Computed values

LiAlSi$_{7}$As$_{2}$ in No. 156, temperature: 300 | Boltzmann equation in the hybrid HSE06 | mean lattice thermal conductivity at 300 K by the Boltzmann equation in HSE06 28.31 W/(m K) | lattice thermal conductivity in HSE06 at 300 K in the worst direction 4.30 W/(m K) | ratio of the lattice thermal conductivity in HSE06 at 300 K in the best direction to that in the worst 9.4 | mean width of the phonons, as a share of their frequency, in HSE06 at 300 K 0.5 % | share of the lattice thermal conductivity that is tunnelling between modes at 300 K by the Boltzmann equation in HSE06 0.47 %
PbTe2 in Pa-3, temperature: 300 | Boltzmann equation in the hybrid HSE06 | mean lattice thermal conductivity at 300 K by the Boltzmann equation in HSE06 0.46 W/(m K) | lattice thermal conductivity in its worst direction at 300 K by the Boltzmann equation in HSE06 0.46 W/(m K) | ratio of the best direction's lattice thermal conductivity to the worst's at 300 K by the Boltzmann equation in HSE06 1.00 | mean width of the phonons, as a share of their frequency, at 300 K by the Boltzmann equation in HSE06 6.59 %
SnGe$_{4}$Si$_{2}$ in No. 2, temperature: 300 | Boltzmann equation in the hybrid HSE06 | mean lattice thermal conductivity at 300 K by the Boltzmann equation in HSE06 26.40 W/(m K) | lattice thermal conductivity in its worst direction at 300 K by the Boltzmann equation in HSE06 25.66 W/(m K) | ratio of the best direction's lattice thermal conductivity to the worst's at 300 K by the Boltzmann equation in HSE06 1.06 | mean width of the phonons, as a share of their frequency, in HSE06 at 300 K 0.4 % | share of the lattice thermal conductivity that is tunnelling between modes in HSE06 at 300 K 1.00 %
zeta-V$_{2}$O$_{5}$, temperature: 300 | Boltzmann equation in the hybrid HSE06 | mean lattice thermal conductivity at 300 K by the Boltzmann equation in HSE06 4.10 W/(m K) | lattice thermal conductivity in its worst direction at 300 K by the Boltzmann equation in HSE06 1.97 W/(m K) | ratio of the best direction's lattice thermal conductivity to the worst's at 300 K by the Boltzmann equation in HSE06 3.32 | mean width of the phonons, as a share of their frequency, at 300 K by the Boltzmann equation in HSE06 3.19 % | share of the lattice thermal conductivity that is tunnelling between modes at 300 K by the Boltzmann equation in HSE06 13.54 % [lab value: V2O5 (Pmmn): thermal conductivity 4.4 W/(m K) (298 K)]
HfPtSi in No. 216, temperature: 300 | Boltzmann equation in the hybrid HSE06 | mean lattice thermal conductivity at 300 K by the Boltzmann equation in HSE06 28.05 W/(m K) | lattice thermal conductivity in its worst direction at 300 K by the Boltzmann equation in HSE06 28.05 W/(m K) | ratio of the best direction's lattice thermal conductivity to the worst's at 300 K by the Boltzmann equation in HSE06 1.00 | mean width of the phonons, as a share of their frequency, at 300 K by the Boltzmann equation in HSE06 0.23 % | share of the lattice thermal conductivity that is tunnelling between modes at 300 K by the Boltzmann equation in HSE06 0.33 %
CoAlO$_{3}$ in No. 148, temperature: 300 | Boltzmann equation in the hybrid HSE06 | mean lattice thermal conductivity at 300 K by the Boltzmann equation in HSE06 44.12 W/(m K) | lattice thermal conductivity in HSE06 at 300 K in the worst direction 42.9 W/(m K) | ratio of the best direction's lattice thermal conductivity to the worst's at 300 K by the Boltzmann equation in HSE06 1.04 | mean width of the phonons, as a share of their frequency, at 300 K by the Boltzmann equation in HSE06 0.48 % | share of the lattice thermal conductivity that is tunnelling between modes at 300 K by the Boltzmann equation in HSE06 0.53 %
TlBaYSi3O9 in P-1, temperature: 300 | Boltzmann equation in the hybrid HSE06 | mean lattice thermal conductivity at 300 K by the Boltzmann equation in HSE06 1.21 W/(m K) | lattice thermal conductivity in its worst direction at 300 K by the Boltzmann equation in HSE06 1.08 W/(m K) | ratio of the best direction's lattice thermal conductivity to the worst's at 300 K by the Boltzmann equation in HSE06 1.29 | mean width of the phonons, as a share of their frequency, in HSE06 at 300 K 2.4 % | share of the lattice thermal conductivity that is tunnelling between modes at 300 K by the Boltzmann equation in HSE06 21.85 %
Tl4Al3Si3O12F in P-43n, temperature: 300 | Boltzmann equation in the hybrid HSE06 | mean lattice thermal conductivity at 300 K by the Boltzmann equation in HSE06 1.58 W/(m K) | lattice thermal conductivity in its worst direction at 300 K by the Boltzmann equation in HSE06 1.58 W/(m K) | ratio of the best direction's lattice thermal conductivity to the worst's at 300 K by the Boltzmann equation in HSE06 1.00 | mean width of the phonons, as a share of their frequency, in HSE06 at 300 K 4.9 % | share of the lattice thermal conductivity that is tunnelling between modes in HSE06 at 300 K 37 %